HfTi3O8 (P2), +1.5% isotropic strain within the (001) plane / PET-OMAD-S (machine-learned potential) / mean atomic volume: 10.8 Å³ per atom
Ba3ZrTi2O9 (P4/mmm) / PBEsol / mean atomic volume: 13.3 Å³ per atom